DFT results

Crystal	Case	Method	Remark	Electronic energy change of the reaction, ΔE [eV]	ΔG_rxn (200 °C, each gas at 1 bar) [eV]	ΔG_rxn (300 °C, each gas at 1 bar) [eV]	ΔG_rxn (400 °C, each gas at 1 bar) [eV]
reaction MoOCl4(g) + 3 CH3OH(g) → Mo(s) + 3 HCHO(g) + 4 HCl(g) + H2O(g)	-	rev-vdW-DF2	this method missed its lab check, putting depositions too far uphill	4.29	1.07	0.53	-0.01
reaction Ru(Me-amd)2(CO)2(g) + 4 NH3(g) → Ru(s) + 8 HCN(g) + 2 CO(g) + 11 H2(g)	Me-amd: N,N'-dimethylacetamidinate	optB88-vdW//rev-vdW-DF2	this method missed its lab check, putting depositions too far uphill	17.36	4.06	1.89	-0.30
reaction TiI₄(g) + 8 SiH₃Cl(g) → TiSi₂(s) + 4 SiCl₂(g) + 2 SiI₂(g) + 12 H₂(g)	-	RPBE//rev-vdW-DF2	this method missed its lab check, putting depositions too far uphill	7.87	1.98	0.89	-0.21
the reaction 2 RuCl4(g) + 17/3 SiH3N(CH3)2(g) → Ru2Si3(s) + 8/3 SiHCl3(g) + 17/3 CH3NCH2(g) + 10 H2(g)	-	rev-vdW-DF2	this method missed its lab check, putting depositions too far uphill	-5.47	-12.64	-13.88	-15.13
reaction MoO2Cl2(g) + 8 SiHCl3(g) → MoSi2(s) + 3 SiCl4(g) + 2 SiCl3OH(g) + SiCl2(g) + 6 HCl(g)	-	r2SCAN+rVV10//rev-vdW-DF2	this method missed its lab check, putting depositions too far uphill	1.91	0.35	0.01	-0.32
reaction 2 IrSi(s) + IrCp(CO)2(g) → Ir3Si(s) + SiO2(s) + 23/4 C(s) + 5/4 CH4(g)	-	rev-vdW-DF2	this method missed its lab check, putting depositions too far uphill	-7.31	-6.77	-6.66	-6.54
reaction 3 Rh(acac)3(g) + 4 SiH3CH3(g) → Rh3Si4(s) + 9 CH3CCH(g) + 35/4 CH2CO(g) + 9/2 CO(g) + 12 H2(g) + 19/4 H2O(g)	acac: acetylacetonate	r2SCAN+rVV10//rev-vdW-DF2	this method missed its lab check, putting depositions too far uphill	36.29	9.05	4.14	-0.75
reaction Pt(CH3)2(CO)2(g) + 1/2 Si2H6(g) → PtSi(s) + 2 CO(g) + 3/2 H2(g) + 2 CH3(g)	-	r2SCAN+rVV10//rev-vdW-DF2	this method missed its lab check, putting depositions too far uphill	2.22	-0.59	-1.10	-1.60
reaction WBr5(g) + 2 SiH3N(CH3)2(g) → WSi2(s) + 2 HN(CH3)2(g) + 5/2 Br2(g) + 2 H2(g)	-	rev-vdW-DF2	this method missed its lab check, putting depositions too far uphill	2.31	0.50	0.12	-0.25
the reaction 10 NiAl(s) + [Al(N(CH3)2)3]2(g) → 2 Ni5Al3(s) + 6 AlN(s) + 3 C(s) + 9 CH4(g)	-	rev-vdW-DF2	this method missed its lab check, putting depositions too far uphill	-14.63	-19.82	-20.74	-21.63
reaction Ir(cod)Cp(g) + 13/2 N2H4(g) → Ir(s) + 13 HCN(g) + 15 H2(g)	cod: 1,5-cyclooctadiene	optB88-vdW//rev-vdW-DF2	this method missed its lab check, putting depositions too far uphill	13.69	-4.46	-7.38	-10.35
the reaction Ti(CH3)Cl3(g) + [AlCl3]2(g) + 7/2 H2(g) → TiAl(s) + Al(CH3)Cl2(g) + 7 HCl(g)	-	optB88-vdW//rev-vdW-DF2	this method missed its lab check, putting depositions too far uphill	8.42	6.61	6.23	5.86